When a BaP2Rh2(001) slab (I4/mmm) is calculated with DFT-PBE, the work function is 1.56 eV. We ran r2SCAN+rVV10 on the (010) surface of BaLa4Pt4Au (Cmcm) and found that its work function is 2.39 eV. When an ε-FeSi(110) slab (P213) is calculated with DFT (r2SCAN), the work function is 4.95 eV. We ran DFT (r2SCAN) on an IrPa(111) slab (Cmcm) and found that its work function is 3.48 eV. We ran r2SCAN+rVV10 on a B19 PtV(001) slab and found that its work function is 4.94 eV. We ran r2SCAN+rVV10 on a WC-type TeZr(11-20) slab and found that its work function is 3.70 eV. We ran DFT (r2SCAN) on a Ba2CdPd2(010) slab (Immm) and found that its work function is 2.68 eV. When a Cu4Pd(100) slab (P213) is calculated with DFT-PBE, the work function is 4.50 eV. We ran DFT (r2SCAN) on an Au2BaTh2(110) slab (I4/mmm) and found that its work function is 3.01 eV. We ran r2SCAN+rVV10 on a CsMgP2Pt5(001) slab (P4/mmm) and found that its work function is 1.24 eV. We ran r2SCAN+rVV10 on a rocksalt CPa(100) slab and found that its work function is 2.15 eV. When the (10-12) surface of ZrCuGa (P63/mmc) is calculated with DFT (r2SCAN), the work function is 3.92 eV.